{"compound": "GaS", "space_group": "R3̄m, no. 166", "system": "-2% axial strain in the [11̄00] direction", "method": "PET-MAD-S 1.6+D3(BJ) (machine-learned potential)", "lowest optical phonon at the zone centre (negative if imaginary) [cm⁻¹]": 74.68}
{"compound": "Ti₄TaCN₄", "space_group": "Imm2, no. 44", "method": "SevenNet-0 (machine-learned potential)", "lowest optical phonon at the zone centre (negative if imaginary) [cm⁻¹]": 99.19}
{"compound": "SnTiSi2O8", "space_group": "Cmmm", "method": "rigid-ion Morse (force field)", "lowest optical phonon at the zone centre (negative if imaginary) [cm⁻¹]": -163.2}
{"compound": "Ba8Sb2AsP", "space_group": "Amm2", "method": "MACE-MPA-0 (machine-learned potential)", "lowest optical phonon at the zone centre (negative if imaginary) [cm⁻¹]": -27.67}